DFT results

When monoclinic K<sub>2</sub>AgLaCl<sub>6</sub> (space group No. 14) is calculated with r²SCAN+rVV10 shifted to the HSE06 gap, the refractive index at 589 nm (at 25° from c) is 1.73, the refractive index at 589 nm (at 58° from a) is 1.74 and the refractive index at 589 nm (along b) is 1.74.
When trigonal MgZnSe<sub>2</sub> (space group No. 156) is calculated with r²SCAN shifted to the HSE06 gap, the refractive index at 589 nm (across c) is 2.62 and the refractive index at 589 nm (along c) is 2.68.
We ran r²SCAN+rVV10 shifted to the HSE06 gap on C8H9N3 (space group P21/c) and found that its refractive index at 589 nm (along b) is 1.79, its refractive index at 589 nm (at 10° from a) is 1.85 and its refractive index at 589 nm (nearly perpendicular to the ab plane) is 2.01.
We ran r²SCAN shifted to the HSE06 gap on monoclinic Rb<sub>2</sub>Na<sub>2</sub>CeO<sub>4</sub> (space group No. 12) and found that its refractive index at 589 nm (at 22° from c) is 1.77, its refractive index at 589 nm (along b) is 1.85 and its refractive index at 589 nm (at 62° from a) is 1.92.
We ran r²SCAN+rVV10 shifted to the HSE06 gap on SrTe3 (space group P-421m) and found that its refractive index at 589 nm (across c) is 4.86 and its refractive index at 589 nm (along c) is 6.07.
When monoclinic CuCdCl<sub>4</sub> (space group No. 15) is calculated with r²SCAN+rVV10 shifted to the HSE06 gap, the refractive index at 589 nm (at 61° from a) is 1.91, the refractive index at 589 nm (along b) is 1.92 and the refractive index at 589 nm (at 20° from c) is 2.03.
When orthorhombic La<sub>3</sub>NBr<sub>6</sub> (space group No. 61) is calculated with r²SCAN+rVV10 shifted to the HSE06 gap, the refractive index at 589 nm (along a) is 2.16, the refractive index at 589 nm (along b) is 2.16 and the refractive index at 589 nm (along c) is 2.14.
When rhombohedral K<sub>2</sub>SiTe<sub>3</sub>O<sub>12</sub> (space group No. 166) is calculated with r²SCAN shifted to the HSE06 gap, the refractive index at 589 nm (across c) is 1.82 and the refractive index at 589 nm (along c) is 1.90.
When AgInGeS₃ (space group Cmcm, no. 63) is calculated with r²SCAN shifted to the HSE06 gap, the refractive index at 589 nm (along a) is 3.24, the refractive index at 589 nm (along b) is 3.49 and the refractive index at 589 nm (along c) is 3.68.
When PrCrTeO6 (space group P-31c) is calculated with r²SCAN+U shifted to the HSE06 gap, the refractive index at 589 nm (across c) is 1.98 and the refractive index at 589 nm (along c) is 1.92.
When C6H15N3O10P2 (space group P21) is calculated with r²SCAN+rVV10 shifted to the HSE06 gap, the refractive index at 589 nm (at 6° from c) is 1.51, the refractive index at 589 nm (along b) is 1.65 and the refractive index at 589 nm (nearly perpendicular to the bc plane) is 1.67.
We ran r²SCAN shifted to the HSE06 gap on monoclinic Fr<sub>2</sub>Cd<sub>2</sub>O<sub>3</sub> (space group No. 12) and found that its refractive index at 589 nm (at 21° from c) is 2.13, its refractive index at 589 nm (along b) is 2.36 and its refractive index at 589 nm (at 14° from a) is 2.37.